Simulation summary

Calculations on the reaction O-H* + Hf(NMe2)4 → O-Hf(NMe2)3* + HNMe2 (Hf(NMe2)4 = tetrakis(dimethylamido)hafnium) at a full inhibitor layer of aniline (bound by aniline + OH* → C6H6N* + H2O; 4.3 per nm²) on amorphous InGaZnO$_{4}$ with 6.9 OH/nm² (1.16 nm² periodic slab, gas held at 10 Pa) with transition-state theory on r2SCAN+rVV10 (remark: not checked against measurements; a higher saddle may lie on the way; may be too low, as electrons probably enter the slab's coarsely sampled conduction band; one patch of a glass that a learned potential made; the slab has a lower form; with estimated vibrations) yield a log10 of the net rate per site in s⁻¹, ignoring competing reactions (150 °C) of -41.7, a log10 of the net rate per site in s⁻¹, ignoring competing reactions (250 °C) of -34.8 and a log10 of the net rate per site in s⁻¹, ignoring competing reactions (350 °C) of -30.1.
Calculations on the reaction O-H* + Ru(tmm)(CO)3 → O-Ru(CO)3(tmm·H)* (Ru(tmm)(CO)3 = tricarbonyl(trimethylenemethane)ruthenium) at a full inhibitor layer of trimethoxy(propyl)silane (bound by Si(nPr)(OMe)3 + H* → SiC5H13O2* + CH4O; 1.8 per nm²) on TiN(111) with θ(O) = 1 at the next N sites and θ(H) = 1/3 on top of the O (surface cell area 1.62 nm²) with optB88-vdW//r2SCAN+rVV10 (remark: not checked against measurements; from a constrained structure, not a true saddle) yield a transition-state energy (relative to the separated reactants) of 0.90 eV, an activation barrier (from the adsorbed state) of 1.68 eV and a shift of the transition-state energy by the inhibitor (inhibited less uninhibited surface, each at its best site) of 0.27 eV.
With PBEsol on HSE06 geometries, we obtain for Mg$_{\mathrm{Al}}$ in α-Al$_{2}$O$_{3}$ (R$\bar{3}$c) (charge 0, spin 1/2, about C1 symmetry, nucleus: Al with 6 O at 1.85 to 1.95 Å, 1.94 Å from the atom with the most spin) (remark: the isotropic part lacks core polarization) an isotropic ²⁷Al hyperfine coupling a of -11.0 MHz and an axial ²⁷Al hyperfine coupling b (A∥ = a + 2b) of 0.53 MHz.
With B2GP-PLYP-D3(BJ)//ωB97X-D3(BJ), we obtain for electron-impact dissociative attachment of C$_{2}$F$_{5}$ gas forming C$_{2}$F$_{4}$ and F⁻ (parent molecule: pentafluoroethyl radical) (remark: not checked against measurements) a thermochemical threshold energy at 0 K of -0.25 eV.
Calculations on the gas-phase dissociative ionization e⁻ + InMe2F → InMe2 + F⁺ + 2 e⁻ with PBE0-D3(BJ)//ωB97X-D3(BJ) (remark: not checked against measurements) yield a thermochemical threshold energy at 0 K of 22.49 eV.
Calculations on the gas-phase dissociation SnMe3(CF3) → SnMe2(CF3) + CH3 with B2GP-PLYP-D3(BJ)//ωB97X-D3(BJ) (remark: not checked against measurements) yield a bond dissociation energy at 0 K of 2.95 eV.
With LAK on r2SCAN geometries, we obtain for an In atom (neighbours O at 2.05, 2.12, 2.17 and 2.20 Å; nearest metal Zn at 2.93 Å; 2.05 Å from the defect) at an O vacancy (charge +1; the missing O was bonded to 1 In and 2 Zn; nearest metals Zn at 1.9 Å, Zn at 1.9 Å, In at 2.1 Å, Zn at 3.3 Å and Zn at 3.4 Å) in amorphous indium-zinc oxide (1:2 In:Zn) (remark: a learned potential made the glass; this form is never the stable one in HSE06) a net s spin on the atom (in its PAW sphere) of 0.020 electrons, a net p spin on the atom (in its PAW sphere) of 0.023 electrons and a net d spin on the atom (in its PAW sphere) of 0.012 electrons.
Calculations on an O atom (bonded to 1 Ga and 3 Zn at 1.87 to 2.03 Å) in amorphous gallium-zinc oxide (1:5 Ga:Zn) (defect-free, melt-quenched sample 1) with HSE06 on r2SCAN geometries (remark: such values missed their lab check; a learned potential made the glass; the sign means little, as η is near 1) yield a quadrupole coupling C_Q of ¹⁷O of 2.62 MHz.
Calculations on the reaction HfCp(NMe2)3 → C11H22HfN3* + H* (by C-H scission; HfCp(NMe2)3 = (cyclopentadienyl)tris(dimethylamido)hafnium) at a full inhibitor layer of HCOOH (bound by HCOOH → CHO2* + ½ H2; 6.7 per nm²) on bare Cu(111) (1.48 nm² cell) with r2SCAN+rVV10 (remark: an unconfirmed saddle; the inhibitors move aside, over an unknown barrier) yield a Bader charge of the reacting Cu atom at the transition state of 0.07 e, a Bader charge of the reacting C atom at the transition state of 0.52 e and a Bader charge of the reacting H atom at the transition state of -0.14 e.
Calculations on CH$_{3}$Cl(ads) on W(110) with rev-vdW-DF2 (remark: this method missed its lab check on binding energies) yield a harmonic free energy of adsorption at 10 Pa (200 °C) of 0.43 eV, a harmonic free energy of adsorption at 10 Pa (300 °C) of 0.65 eV and a harmonic free energy of adsorption at 10 Pa (400 °C) of 0.86 eV.
Calculations on the Sc–Mo pair (neutral atoms, isolated) (lowest-lying state found, central collision (b = 0), energy in the centre-of-mass frame) with scalar-relativistic ωB97M-V (remark: not checked against measurements) yield a distance of closest approach (at 1 eV) of 1.725 Å, a distance of closest approach (at 3 eV) of 1.629 Å, a distance of closest approach (at 10 eV) of 1.459 Å, a distance of closest approach (at 30 eV) of 1.267 Å, a distance of closest approach (at 100 eV) of 1.023 Å and a distance of closest approach (at 300 eV) of 0.804 Å.
Calculations on monoclinic (P21/c) Hf0.5Zr0.5O2 with Sr on 3.12% of the cation sites and compensating vacancies on 1.56% of the O sites (clamped to the polar phase's (001) plane at 0% biaxial strain, in its own lowest orientation, one quasi-random Zr16Hf15SrO63 cell) with r²SCAN (remark: not checked against measurements) yield a mean static permittivity (at fixed strain) of 19.1, a static permittivity normal to the film (at fixed strain, with its long axis along the film's normal and its twofold axis in the film's plane) of 16.2, a mean optical permittivity of 4.68, a lowest principal static permittivity (at fixed strain) of 15.8, a middle principal static permittivity (at fixed strain) of 20.6 and a highest principal static permittivity (at fixed strain) of 20.9.